Simulation summary

Task: estimate the rVV10 result for NbO2At [Cmcm].
Answer: density of states within about 0.2 eV of the Fermi energy 0.108 states/eV per atom

Task: estimate the HSE06 result for Sc2VPd3 [P2/m].
Answer: atomic volume 17.1 Å³ per atom

Task: estimate the r2SCAN result for LiAgZnSiSe3Te [P1].
Answer: atomic volume 24.7 Å³ per atom

Task: estimate the PET-OMat-S (machine-learned potential) result for BeAg2GeSe4 [I-4].
Answer: atomic volume 23.6 Å³ per atom

Q: What does r2SCAN give for In3AlN3As [Pm]?
A: The atomic volume is 17.5 Å³ per atom.

Task: estimate the PBEsol result for ScInGa2N4 [P3m1].
Answer: E_f -0.65 eV per atom

Q: What does rVV10 give for CdI2-type HfTe2 (at 1.5 GPa)?
A: The density of states within about 0.2 eV of the Fermi energy is 0.287 states/eV per atom and the average electron speed at the Fermi level is 4.318 10⁵ m/s.

Task: estimate the MVS result for AlInSi2S6 [Cm] (uniaxial strain ∥ [100]: +1.2%).
Answer: calculated direct band gap 2.166 eV

Task: estimate the LDA result for Ta2CO [P4/mmm].
Answer: density of states within about 0.4 eV of the Fermi energy 0.484 states/eV per atom

Task: estimate the r²SCAN+D3(BJ) result for RuW3O8 [Immm].
Answer: atomic volume 10.9 Å³ per atom

Q: What does r2SCAN give for MgCd2O3 [Cc]?
A: The E_f is -1.72 eV per atom.

Task: estimate the r2SCAN result for HfRuTe [F-43m].
Answer: harmonic average of the effective mass of holes over crystal directions 0.296 m_0